Cr5 Si1 in P-3m1 (constrained to the Fe5Si lattice) was studied in r2SCAN, where its electronic density of states near the Fermi level (within about 0.2 eV) equals 0.776 states/eV per atom.
Al1 In1 P1 Sb1 in P-4m2 was studied in PET-OMAD-S (machine-learned potential), where its bulk elastic modulus equals 57 GPa.
Within PBEsol, Al1 Ni9 Sn2 in P4/mmm is found to have a mean atomic volume of 12 Å³/atom.
Within rev-vdW-DF2, La2 S2 Te1 in R3m (remark: doubtful) is found to have a cell length c of 27.99 Å.